TaAlF₆ (Fm3̄m) was studied in r2SCAN, where its directional harmonic mean hole mass ⟨1/m_h*⟩⁻¹ equals 1.146 m_e.
Within r2SCAN, AgCuAl2Se4 (I-42m) is found to have a directional harmonic mean hole mass ⟨1/m_h*⟩⁻¹ of 0.417 m_e, a modulus of rigidity (Hill average) of 23.49 GPa, a Hill-averaged Young's modulus of 63.05 GPa, a C11 of 87.20 GPa and a C12 of 59.67 GPa.
CuGa₃P₂Se₂ (P4̄m2) was studied in WC, where its directional harmonic mean hole mass ⟨1/m_h*⟩⁻¹ equals 0.190 m_e, its modulus of rigidity (Hill average) equals 36.96 GPa, its Hill-averaged Young's modulus equals 95.38 GPa, its C11 equals 132.0 GPa and its C12 equals 34.45 GPa.
In2Sb2S3Se3 (R3m) was studied in LDA, where its directional harmonic mean hole mass ⟨1/m_h*⟩⁻¹ equals 0.422 m_e.
Sr₄GeSn (R3̄m) was studied in PBEsol, where its directional harmonic mean hole mass ⟨1/m_h*⟩⁻¹ equals 0.464 m_e, its modulus of rigidity (Hill average) equals 16.48 GPa, its Hill-averaged Young's modulus equals 41.31 GPa, its C11 equals 48.05 GPa and its C12 equals 16.41 GPa.
Within mTASK, RbNaH₂Cl₄ (I422) (remark: doubtful) is found to have a directional harmonic mean hole mass ⟨1/m_h*⟩⁻¹ of 1.757 m_e.
Within r2SCAN, Ag₂HgGeSSe₃ (Cm) (remark: doubtful: the gap is so narrow that the bands may be inverted) is found to have a directional harmonic mean hole mass ⟨1/m_h*⟩⁻¹ of 0.235 m_e.
Within PBEsol+SOC, NaLiSe (P4/nmm) is found to have a directional harmonic mean hole mass ⟨1/m_h*⟩⁻¹ of 0.549 m_e.
Within EV93, SnZnSe2 (R3m) is found to have a directional harmonic mean hole mass ⟨1/m_h*⟩⁻¹ of 0.404 m_e.
LiInF₄ (Cmmm) was studied in PBEsol+SOC, where its directional harmonic mean hole mass ⟨1/m_h*⟩⁻¹ equals 1.721 m_e.
W₄Se₅STe₂ (P1) was studied in LDA, where its directional harmonic mean hole mass ⟨1/m_h*⟩⁻¹ equals 0.947 m_e.
Within mBEEF, CaCdAl₈O₁₄ (C2) (remark: doubtful) is found to have a directional harmonic mean hole mass ⟨1/m_h*⟩⁻¹ of 1.704 m_e.